Calculated properties

r2SCAN+rVV10 predicts that an In(001)/WP2(010) stack has a W_sep of 1.42 J/m^2, a minimum atom–atom distance between film and substrate of 2.77 Å and a contact potential difference V_CPD of -1.14 eV.
r2SCAN+rVV10 gives C2/m Sc2Si2O7(010) on I4/mcm TlInTe2(110) a W_sep of 0.485 J/m^2, a minimum atom–atom distance between film and substrate of 2.53 Å and an interfacial dipole of -0.179 eV.
r2SCAN+rVV10 predicts that a LiPd(10-10)/CsGeI3(11-20) stack (remark: this method failed a lab check: work of separation) has a W_sep of 1.27 J/m^2.
r2SCAN+rVV10 predicts that a CaF2(111)/AgScO2(01-12) stack, fit 3 has a W_sep of 0.729 J/m^2, a minimum atom–atom distance between film and substrate of 2.22 Å and an interfacial dipole of -0.219 eV.